## Zn3Be2S5 in I-4m2, (101) surface
r2SCAN results
surface energy: 0.7 J/m2

## Ca$_2$CuWO$_6$ (calcium copper tungsten oxide) in P$\bar{1}$, #2, temperature: 300
Boltzmann equation in r2SCAN+U results
mean width of the phonons, as a share of their frequency, in r2SCAN+U at 300 K: 2.9 %
share of the lattice thermal conductivity that is tunnelling between modes at 300 K by the Boltzmann equation in r2SCAN+U: 16.56 %

## NaBa$_2$La$_2$AsS$_4$ in C2/m, #12
r2SCAN results
volume: 30 Å³/atom

## BaWRe$_2$N$_6$ (barium tungsten rhenium nitride) in Amm2, #38
r2SCAN results
net magnetic moment: 0.0 μB/atom